Simulation summary

Calculations on Ag8Ga (I4/mmm, no. 139) with HSE06 hybrid DFT yield an average volume per atom of 17.5 Å3/atom.

With r2SCAN+D3(BJ), we obtain for VPt2Se6 (P-3m1, no. 164) a total magnetic moment per atom of 0.14 Bohr magnetons per atom.

With mBEEF, we obtain for Ga2Al2BAs5 (R3m, no. 160) a mh* (harmonic average over directions) of 0.170 m_0.

With DFT (PBEsol), we obtain for MnCo3 (P63/mmc, no. 194) (+2% isotropic strain within the (0001) plane) an average volume per atom of 10.3 Å3/atom.

Calculations on RbGaTe2 (Ama2, no. 40) with r2SCAN meta-GGA (remark: doubtful) yield a mh* (harmonic average over directions) of 0.855 m_0.

Calculations on Ru3Co2 (I4/mmm, no. 139) (+1.2% [001] uniaxial strain) with DFT (PBEsol) yield a D(E) averaged from about 0.2 eV below to about 0.2 eV above EF of 1.306 states/eV per atom, an electron spin polarization in an energy window around EF of -7.31 %, a maximum atom-resolved spin moment of 1.194 μB, a magnetocrystalline anisotropy energy (MAE, easy axis positive) of -0.023 meV per atom, a magnetocrystalline anisotropy constant K (K > 0 for an easy axis) of -0.306 MJ/m³ and an orbital magnetic moment of the most magnetic element of 0.050 μB.

Calculations on Co2Ni3Pt3Al4 (Pm, no. 6) (at a pressure of 5 GPa) with PBEsol+DMFT yield a maximum long-time d-shell magnetic moment in the paramagnetic phase of 0.620 μB, a max. d-shell μ_inst of 1.541 μB and a quasiparticle mass enhancement of 1.662.

Calculations on BaSrHf2O6 (R3m, no. 160) with DFT-LDA yield a me* of 0.46 m_0.

With r2SCANh, we obtain for HgZn3S2Te2 (R3m, no. 160) a calculated smallest direct gap of 0.273 eV.

Calculations on CeGaO3 (R-3c) with DFT (PBEsol) yield an average volume per atom of 11.5 Å3/atom.

Calculations on C14H12N2O4 (P-1, no. 2) (+1.6% isotropic strain within the (001) plane) with HSE06+D3 yield a strain energy per atom of 0.012 meV per atom and a ⟨σ∥⟩ (tension positive) of 0.102 GPa.

With HSE06 hybrid DFT, we obtain for Li9NSe3 (Pm-3m, no. 221) a calculated smallest direct gap of 3.217 eV and a median photon energy of the optical transitions of 7.239 eV.